compound  symmetry  functional  formation energy per atom [eV atom⁻¹]
Pt3Ag3SnSb  Pmm2  PBEsol  -0.09